- SrCaHgP₂ [Cmc2₁], Ba(Sr) defect, 1 in 6: MACE-MPA-0 (machine-learned potential) substitutional energy 0.07 eV
- H₆NC₂OCl [P2₁/m], Si(N) defect, 1 in 4: rVV10 substitutional energy 3.29 eV
- Mg₂AgGeTe₄ [I4̄2m], V(Ag)× defect, 32-atom cell, from the pure elements: r2SCAN+D3(BJ) formation energy E_f -0.14 eV
- GaAl3N2As2 [P3m1], Te substituting for As (next to 4 Al), 1 in 8: HSE06 mean density of states in a window of roughly ±0.4 eV centred on E_F 0.051 states/eV per atom
- TiMo2 [I4/mmm], (110) surface, 8.8 Å film: LDA E_vac − E_F 4.93 eV
- VFeGa (110) [I4mm], 14.1 Å film: HSE06 mean density of states in a window of roughly ±0.2 eV centred on E_F 0.510 states/eV per atom
- Au2In2SnBi [R3m], (11-20) surface, 9.3 Å film: vdW-DF3-opt2 (remark: doubtful: it includes the strain energy of another functional's geometry) surface energy per unit area 0.62 J/m²
- RbKS (100) [Pnma], 12.2 Å film: r²SCAN conduction band minimum below the vacuum level 0.56 eV